Within DFT (PBE), chalcopyrite CuAlS2 (space group I-42d) (+2% uniaxial strain along [001]) is found to have an a of 5.308 Å, a c lattice constant of 10.78 Å, a mass per unit volume of 3.382 g/cc, an average nearest-neighbor distance of 2.300 Å, a minimum distance from Al to its nearest neighbors of 2.289 Å and a maximum first-shell bond length around aluminum of 2.289 Å. Experiment gives unstrained CuAlS2 (chalcopyrite, I-42d) a = 5.323, c = 10.44 Å (298 K) and a density of 3.47 g/cm³. Within DFT (PBE), PdTe2 (space group P-3m1) (biaxial ε∥ = +1%, (0001) plane) is found to have an a of 4.130 Å, a c lattice constant of 5.146 Å, a mass per unit volume of 7.900 g/cc, an average nearest-neighbor distance of 2.739 Å, a minimum distance from Pd to its nearest neighbors of 2.739 Å and a maximum first-shell bond length around palladium of 2.739 Å. Experiment gives unstrained PdTe2 (CdI2 type, P-3m1) a = 4.04 Å and a density of 8.29 g/cm³ (polycrystal). AlAs2Ga2P (space group P3m1) (biaxial ε∥ = -1%, (0001) plane) was studied in DFT (PBE), where its a equals 3.965 Å, its c lattice constant equals 9.844 Å, its mass per unit volume equals 4.303 g/cc, its average nearest-neighbor distance equals 2.421 Å, its minimum distance from Ga to its nearest neighbors equals 2.415 Å and its maximum first-shell bond length around gallium equals 2.481 Å. BiCa2O6V (space group I4/m) was studied in DFT (PBE), where its a equals 5.686 Å, its c lattice constant equals 8.283 Å, its mass per unit volume equals 5.408 g/cc and its average nearest-neighbor distance equals 2.050 Å. F2Mn4O9Ti2 (space group C2/m) was studied in PBE+U, where its a equals 13.37 Å, its b lattice parameter equals 3.223 Å, its c lattice constant equals 11.23 Å and its β angle of the conventional unit cell equals 115.0 deg. GeIrMoSi (space group Pmm2) (at p = 6 GPa) was studied in r2SCAN meta-GGA, where its a equals 3.007 Å, its b lattice parameter equals 4.254 Å, its c lattice constant equals 12.83 Å, its mass per unit volume equals 11.81 g/cc, its average nearest-neighbor distance equals 2.582 Å and its minimum distance from Si to its nearest neighbors equals 2.561 Å. Within DFT (PBEsol), LiAlO2 (space group P41212) (+0.5% biaxial strain in the (001) plane) is found to have an a of 5.199 Å, a c lattice constant of 6.239 Å, a mass per unit volume of 2.596 g/cc, an average nearest-neighbor distance of 1.809 Å, a minimum distance from Al to its nearest neighbors of 1.764 Å and a maximum first-shell bond length around aluminum of 1.777 Å. As measured, unstrained LiAlO2 (γ, P41212) has a = 5.169, c = 6.268 Å and a density of 2.615 g/cm³. Al2O6PbZr (space group Imm2) was studied in DFT (PBEsol), where its a equals 5.367 Å, its b lattice parameter equals 7.436 Å, its c lattice constant equals 5.264 Å, its mass per unit volume equals 7.090 g/cc and its average nearest-neighbor distance equals 1.966 Å. Ge3NbSi3Ta2 (space group C2) was studied in DFT (PBEsol), where its a equals 4.850 Å, its b lattice parameter equals 8.414 Å, its c lattice constant equals 6.650 Å, its mass per unit volume equals 9.264 g/cc, its average nearest-neighbor distance equals 2.598 Å and its β angle of the conventional unit cell equals 90.15 deg. MgCu2-type Fe2Zr was studied in DFT (PBEsol), where its a equals 6.935 Å, its mass per unit volume equals 8.082 g/cc, its average nearest-neighbor distance equals 2.593 Å, its minimum distance from Zr to its nearest neighbors equals 2.875 Å and its maximum first-shell bond length around zirconium equals 3.003 Å. In the lab, it shows a = 7.072 Å (C15 (MgCu2 type)) and a density of 7.614 g/cm³ (C15 Laves, polycrystal, theoretical density from lattice constant, XRD). Within DFT (PBE), Co2NiRuSi8 (space group C2/m) (at p = 9 GPa) is found to have an a of 12.65 Å, a b lattice parameter of 3.756 Å, a c lattice constant of 6.592 Å, a mass per unit volume of 5.401 g/cc, an average nearest-neighbor distance of 2.289 Å and a minimum distance from Ni to its nearest neighbors of 2.300 Å. Within DFT (PBEsol), Hf2TiVO8 (space group C2/m) (-2.4% biaxial strain in the (001) plane) is found to have an a of 9.110 Å, a b lattice parameter of 6.023 Å, a c lattice constant of 4.807 Å, a mass per unit volume of 7.351 g/cc, an average nearest-neighbor distance of 1.951 Å and a minimum distance from O to its nearest neighbors of 1.916 Å. Within PBE+D3(BJ), Se8TaW3 (space group Pmm2) (biaxial ε∥ = -1.5%, (010) plane) is found to have an a of 3.267 Å, a b lattice parameter of 12.75 Å, a c lattice constant of 5.666 Å, a mass per unit volume of 9.601 g/cc, an average nearest-neighbor distance of 2.536 Å and a minimum distance from Se to its nearest neighbors of 2.533 Å. Within DFT (PBEsol), AlGaP2Pt10 (space group Pmmm) (+3% uniaxial deformation along [100]) is found to have an a of 4.014 Å, a b lattice parameter of 6.792 Å, a c lattice constant of 7.664 Å, a mass per unit volume of 16.76 g/cc, an average nearest-neighbor distance of 2.512 Å and a minimum distance from P to its nearest neighbors of 2.387 Å. Within DFT (PBEsol), NaBiS2 (space group R-3m) (at 4.5 GPa) is found to have an a of 3.929 Å, a c lattice constant of 19.32 Å, a mass per unit volume of 5.710 g/cc, an average nearest-neighbor distance of 2.780 Å, a minimum distance from S to its nearest neighbors of 2.779 Å and a maximum first-shell bond length around sulfur of 2.785 Å. P4PdZn (space group Pc) (-2% uniaxial deformation along [001]) was studied in DFT (PBEsol), where its a equals 5.957 Å, its b lattice parameter equals 4.878 Å, its c lattice constant equals 7.411 Å, its mass per unit volume equals 4.952 g/cc, its average nearest-neighbor distance equals 2.246 Å and its minimum distance from P to its nearest neighbors equals 2.198 Å.